With DFT-HSE06, we obtain for Nb5MnAu4 (P4/mmm) an atomic volume of 16.8 Å³ per atom.
Calculations on Y2Cu2In (P4/mbm) (+2.4% uniaxial strain along [110]) with PET-MAD-S 1.6 (machine-learned potential) yield an atomic volume of 21.5 Å³ per atom.
With DFT-r2SCAN, we obtain for Ta2ZnC (R-3m) (on the lattice of Mo2ZnC) a density of states N(E) averaged over approximately EF ± 0.2 eV of 0.220 states/eV per atom, a mean carrier speed at the Fermi energy of 4.306 10⁵ m/s, a Voigt–Reuss–Hill shear modulus of 120.4 GPa, an isotropic Young's modulus in the Voigt–Reuss–Hill (VRH) scheme of 313.1 GPa, an elastic stiffness constant C11 of 462.4 GPa and an elastic stiffness constant C12 of 192.2 GPa.
Calculations on NbRuCo (P63/mmc) with DFT-HSE06 yield a computed band gap Eg of 0.00 eV.